Simulation summary

ωB97M-V/SMD//B3LYP-D4 predicts that the intermediate in the aqueous cleavage of the Si-N bond of Si(OH)3-NHSiH3 (a cluster model of silicon nitride) by H2SO4 (3 further explicit waters, etchant at 1 mol/L, its parts already together, associative path; at this point: adduct) has a Si(central)–N(leaving) Wiberg index of 0.43, an intrinsic atomic orbital (IAO) charge on the Si center of 1.85 e and a leaving-nitrogen IAO charge of -0.93 e.
LDA predicts that α-PbO₂-phase TiO₂ with 2 In on the Ti sublattice and 2 Cl on the O sublattice per 8-f.u. supercell (relaxed to zero stress, lowest-energy configuration sampled) (remark: the same calculation in r2SCAN+rVV10 missed its lab check; the α-PbO2-type cell is partly reconstructed; these methods wrongly put other TiO2 phases below rutile; the α-PbO2-type cell's phonons weren't tested) has a total-energy difference (this phase minus rutile) of 30.4 meV per formula unit.
ωB97X-D3(BJ) gives the gas-phase reaction MoOF4 + Si(CH3)(OSiH3)3 → Mo(OSi(OSiH3)3)(CH3)F4 (second reactant: a molecular model of a methyl; surface modeled: a low-k organosilicate) a Hirshfeld atomic charge q(Mo) in the product of 1.04 e and a Hirshfeld charge of the reaction-site Si atom in the product of 0.61 e.
PBE0-D3(BJ)//ωB97X-D3(BJ) predicts that the gas-phase dissociative ionization e⁻ + Ga(iPr)3 → Ga(iPr)2 + iPr⁺ + 2 e⁻ (remark: not checked against measurements) has a thermodynamic threshold energy at 0 K of 9.98 eV.
transition-state theory on rev-vdW-DF2//r2SCAN+rVV10 (no better than guessing on published processes) gives the initial uptake of tricarbonyl(trimethylenemethane)ruthenium after the inhibitor aniline (100 Pa; a full layer wherever it stays) on disordered RuO2 layer on Ru(0001), with 3.8 OH per nm² (a model of ruthenium's native oxide) versus amorphous SiO2 with 4.1 OH per nm² (P_prec = 10 Pa) (remark: this method missed its lab check on sticking probabilities; first steps on ideal surfaces, not a film's selectivity; one patch of a glass that a learned potential made; the reference surface relaxed to a lower form; the slab has a lower form; this approach missed its lab check on selectivity; uptake on oxidised Ru may be too low) a log10(rate on oxidised Ru / rate on SiO₂) at 150 °C of -36.3.
detailed balance with unit sticking on rev-vdW-DF2 gives Ni(iPr-dad)2 adsorbed on Al/Ni-terminated NiAl(110) (iPr-dad: 1,4-diisopropyl-1,4-diazabutadiene) (remark: this method missed its lab check on binding energies) a log₁₀ of the desorption rate coefficient in s⁻¹ at 200 °C of 6.7, a log₁₀ of the desorption rate coefficient in s⁻¹ at 300 °C of 8.8 and a log₁₀ of the desorption rate coefficient in s⁻¹ at 400 °C of 10.1.
PBEsol ΔSCF on r2SCAN+rVV10 geometries gives an Ir atom (bonded to 9 C) of gaseous (1,3-cyclohexadiene)(methylcyclopentadienyl)iridium (Ir(MeCp)(chd)) (free gas-phase molecule) (remark: its lab check passed, but lacked some of these elements; less sure for a transition metal in a compound) a core-level Ir 4f7/2 binding-energy shift (relative to Ir bonded to 6 O in gaseous Ir(acac)3) of -0.55 eV.
HSE06//r2SCAN+rVV10 gives the reaction HCl(g) → HCl(surface, split or whole) on initially clean amorphous Al₂O₃ after adsorption of 9.9 HCl/nm² (simulation cell with a 1.11 nm² cross-section parallel to the surface) (remark: not checked against measurements; a rebuilt layer, which a real surface needn't reach; one patch of a glass that a learned potential made) a mean ΔE_rxn from zero up to this coverage of -0.89 eV and a ΔEr averaged over the coverage interval starting at 7.2 nm⁻² and ending at this coverage of -0.37 eV.